Computed values

1T-TiTe2 by PBE0 => formation energy -0.8 eV/atom; vs measured: formation enthalpy = -50.9 kcal/mol